formula & space group & system & functional & remark & result \\
\hline
amorphous InGaZnO4 (cooled at 3 K/ps) & - & Zn atom (bonded to 4 O at 1.96 to 2.12 Å), defect-free, quenched sample 6 & LAK on r2SCAN geometries & such values missed their lab check; a learned potential made the glass & quadrupole coupling C_Q of ⁶⁷Zn -20.1 MHz \\
TiB$_2$ (titanium diboride) & P6/mmm & Ir at the Ti position & r2SCAN & - & Bader charge of Ir -0.09 e; magnetic moment of Ir 0 μB; relaxation volume 1.0 Å³; shortest Ir-B distance 2.40 Å; shortest Ir-Ti distance 3.03 Å \\
CH3 adsorbed on Ni-terminated δ-Ni2Si(100) (axes b < a < c) precovered with 2.9 PF3 per nm² & - & 1.05 nm² cell & rev-vdW-DF2 & - & net Bader charge on the adsorbate -0.54 e; work function change on adsorption -0.14 eV; highest harmonic wavenumber of the adsorbate 3033 cm-1 \\
monoclinic zirconia & - & Cl at the O position, O site, CN = 3 (Zr), d$_{avg}$ = 2.09 Å, M = 1 μB (q = +2), 0 μB (q = +1) & HISS & one charge is never the lowest (negative U) & mass-weighted displacement ΔQ between the charge states (+2/+1) 3.31 amu^½ Å; largest displacement of an atom between the charge states (+2/+1) 0.33 Å \\
rhombohedral lanthanum aluminate & - & Mo interstitial defect & r2SCAN & this charge state isn't settled & distance from the Mo atom to its nearest neighbour, O (charge +2) 2.01 Å; distance from the Mo atom to its nearest neighbour, O (charge +1) 2.04 Å \\
amorphous In-Ga-Zn oxide (In:Ga:Zn = 3:1:1) & - & Zn atom (neighbours O at 1.94, 2.00, 2.15 and 2.17 Å; H at 1.68 Å; nearest metal In at 2.88 Å; 1.45 Å from the defect) at an O vacancy holding one H (charge +1; as H on metal; the missing O was bonded to 2 In and 2 Zn; nearest metals Zn at 1.5 Å, In at 2.2 Å, In at 2.3 Å, Zn at 2.3 Å and Zn at 3.4 Å) & r2SCAN & such values missed their lab check; a learned potential made the glass & quadrupole coupling C_Q of ⁶⁷Zn -12.2 MHz; field-gradient asymmetry η 0.76 \\
BAs & F-43m & in tension along [210], other stresses relaxed & r2SCAN & - & distance between the B-As neighbours that the load stretches most (at 27.5% tensile strain) 2.397 Å \\
monoclinic hafnium oxide & P2$_1$/c & Cd at the Hf position, charge -1, spin 1/2, about C1 symmetry, nucleus: Hf with 7 O at 2.04 to 2.25 Å, 2.13 Å from the atom with the most spin & r2SCAN on HSE06 geometries & this charge is never the stable one; the isotropic part lacks core polarization & isotropic ¹⁷⁷Hf hyperfine coupling a -17.5 MHz; axial ¹⁷⁷Hf hyperfine coupling b (A∥ = a + 2b) -0.69 MHz \\
amorphous Al2O3 with 7.2 OH per nm² & - & C atom (in a molecule with no bond to the surface; bonded to 3 H and Si; one of 3 alike) of intact adsorbed SiMe3(NEt2), coverage 0.90 per nm² & r2SCAN on r2SCAN+rVV10 geometries & one small patch, and a learned potential made the glass; the surface is metastable, as it has a lower form & Bader charge of C (ground state) -0.67 e; Bader charge of C (with the core hole, counting its charge) -1.39 e; adsorbate's gain of Bader electrons with the core hole (which overstates the charge transfer) 0.06; range of the initial-state C 1s shifts over the like atoms (highest less lowest) 0.20 eV \\
hydrogenated amorphous SiC with 42 atomic percent hydrogen (simulated as Si$_{40}$C$_{44}$H$_{60}$) & - & reaction Si-H + H2S → Si-SH + H2 of one molecule with one Si-H bond, at one 1.48 Å bond picked as typical, with the attacked Si bonded to 1 H, 1 C and 2 Si, and the leaving H to 1 Si, before the molecule comes & r2SCAN+rVV10 & the glass is a bond-switching model & Bader charge of the attacked Si 1.09 e; Bader charge of the leaving H -0.66 e \\
the aqueous cleavage of the Si-F bond of Si(OH)3-F by acid hydrolysis with H3O⁺ & - & 1 further explicit water, etchant at 1 mol/L, associative path & PBE0-D3(BJ)/SMD//B3LYP-D4 & this method missed its lab check; with so few waters the barrier may be far off & Gibbs energy barrier at 25 °C (largest rise from the reactants or any minimum reached first) 115.3 kJ/mol; log10 of the Eyring rate per bond in s⁻¹ (25 °C, 1 mol/L of etchant) -7.4 \\
interstitial C at the coincidence interface of Al-terminated θ-CuAl2(001) with N-terminated WC-type TaN(0001) & - & one solute atom per 1.08 nm², matched at 3:15 surface cells, rotated by 15°, TaN strained by 0.1% and -3.7% & PBEsol & the same calculation in r2SCAN missed its lab check; an idealized interface, with no sites tried inside the TaN; the fracture surfaces are metastable; the conductor would break within itself first & Rice-Wang change in the work of separation per solute atom (negative if embrittling) (solute on the TaN fracture surface) -0.19 eV \\
step NH$_3$* + I* → NH$_2$* + HI* on tetragonal MoSi$_2$(110) terminated by Mo/Si & - & - & r2SCAN+rVV10//rev-vdW-DF2 & the same calculation in rev-vdW-DF2 missed its lab check & activation barrier from the separately adsorbed reactants 1.75 eV \\
IrAl & Pm$\bar{3}$m & Br$_\text{i}$ diffusion, Br$_2$ pressure of 1 bar, dilute limit assumed, compound phases excluded & RPBE + harmonic transition-state theory on rescaled r2SCAN geometries and vibrations & not checked against measurements; the real crystal is probably full of vacancies, unlike this ideal one; the small cell strains the interstitial, raising its energy; the small cell strains the saddle, raising its energy & log10 of the permeability in atoms/(m s) (100 °C) -133.5; log10 of the permeability in atoms/(m s) (400 °C) -66.3; log10 of the permeability in atoms/(m s) (800 °C) -35.1 \\
nitrogen-doped Si$_3$Ge (P-4m2) containing 1.9×10²⁰ cm⁻³ of substitutional N_Ge (1.56% of that sublattice) & - & ordered alloy, neutral dopants (periodic supercell), pristine r2SCAN lattice, site symmetry C$_s$, spin-orbit coupling excluded & LAK on r2SCAN geometries & not checked against measurements; another form is close in energy, and other methods may prefer it & shift on doping of the lowest level into which the conduction band edge splits (minority spin) -0.057 eV; spectral weight of the lowest level into which the conduction band edge splits (minority spin) 75 %; shift on doping of the second-lowest level into which the conduction band edge splits (minority spin) 0.168 eV; spectral weight of the second-lowest level into which the conduction band edge splits (minority spin) 20 % \\
Sn–N bond-breaking step in wet etching of surface-oxidized tin nitride by aqueous H$_2$O$_2$ (Sn(OH)$_3$-NHSn(OH)$_3$ cluster, no O–O scission) & - & 3 additional explicit waters, etchant concentration 1 mol L⁻¹, via initial coordination of the entering ligand to the metal, not the lowest route located & PBE0-D3(BJ)/SMD//B3LYP-D4 & this method missed its lab check; rough, as a constrained structure stands in for a saddle; the metal has fewer neighbors than in many solids, so may react far more easily than its film; the metal may hold too few waters; ωB97M-V's barriers on metals are below measured ones; forms with a further bridge, which can be much lower, were left out & Gibbs energy barrier at 25 °C (largest rise from the reactants or any minimum reached first) 71.6 kJ/mol \\
ferroelectric lithium tantalate & R3c & Sr at the Li position & HSE06 & a further charge may be stable; this method missed its lab check & highest stable charge 1 e; lowest stable charge 0.00 e \\
gas-phase conversion of Ga(CH$_3$O)(CH$_3$)$_2$ to Ga(CH$_3$O)$_2$(CH$_3$) via protonolysis by CH$_3$OH with release of CH$_4$ & - & - & transition-state theory with Eckart tunneling on PW6B95-D3(BJ)//ωB97X-D3(BJ) & the same calculation in ωB97M-V missed its lab check on rates & log10 of the rate constant in cm³ molecule⁻¹ s⁻¹ (100 °C, high-pressure limit) -21.8; log10 of the rate constant in cm³ molecule⁻¹ s⁻¹ (200 °C, high-pressure limit) -20.3; log10 of the rate constant in cm³ molecule⁻¹ s⁻¹ (300 °C, high-pressure limit) -19.3; log10 of the rate constant in cm³ molecule⁻¹ s⁻¹ (400 °C, high-pressure limit) -18.5 \\
interstitially F-doped (112)[1$\bar{1}$0] STGB in theta-phase CuAl$_2$ & - & solute coverage of 1.21 nm⁻² & r2SCAN & may include another fault beside the boundary; a lower structure may exist & shortest F-Al distance 1.78 Å; expansion normal to the boundary, relative to the clean one 0.10 Å \\
a Ga vacancy near the interface of pseudomorphic In0.5Ga0.5As on InP(001) & - & 8.1 Å into the In0.5Ga0.5As from interface 1, at a site bonded to 4 As & TASK & one site in one model; a metastable level in HSE06; the defect moves or rebonds away from this site; a broken-symmetry spin state; the same calculation in HSE06 missed its lab check & transition level above valence band of In0.5Ga0.5As (0/-1) 0.22 eV \\
bixbyite indium oxide & - & Zn at the In position, 6-fold O-coordinated In site, mean distance 2.19 Å, total magnetic moment 1 μB for q = 0 and 0 μB for q = -1, metastable configuration for q = 0 & DD-r2SCAN & the same atoms are lower as another defect; the host also self-traps holes; such values missed their lab check & emission width at 0 K (hole capture at charge -1) 0.33 eV \\
amorphous In-Zn mixed oxide with a molar In-to-Zn ratio of 1:5 & - & Zn atom (bonded to 4 O; 3.31 Å from the defect) at interstitial H (charge -1; as H on metal; nearest metals Zn at 1.6 Å, Zn at 1.8 Å, Zn at 2.2 Å, Zn at 3.3 Å and Zn at 3.3 Å) & HSE06 on r2SCAN geometries & such values missed their lab check; a learned potential made the glass; usually not the lowest form at this charge; includes a lasting rearrangement of the glass & quadrupole coupling C_Q of ⁶⁷Zn -27.9 MHz \\
RuAl (ruthenium aluminide) & Pm$\bar{3}$m & Ir solute, chemical-potential range limited by precipitation of the pure elements or by vacancies forming spontaneously, without other compounds as competing phases & r2SCAN & this method missed its lab check & equilibrium activation energy of diffusion by Ru vacancies, from its most stable site (Ru-rich) 4.26 eV; equilibrium activation energy of diffusion by Ru vacancies, from its most stable site (Al-rich) 2.84 eV \\
Mo(CH2CHCH2)Cp(CO)2 adsorbed on Mo(111) & - & - & detailed balance with unit sticking on r2SCAN+rVV10//rev-vdW-DF2 & the same calculation in rev-vdW-DF2 missed its lab check on binding energies; some starts fell apart, so it may be short-lived & log10 of the desorption rate constant in s⁻¹ (200 °C) -39.2; log10 of the desorption rate constant in s⁻¹ (300 °C) -28.7; log10 of the desorption rate constant in s⁻¹ (400 °C) -21.4 \\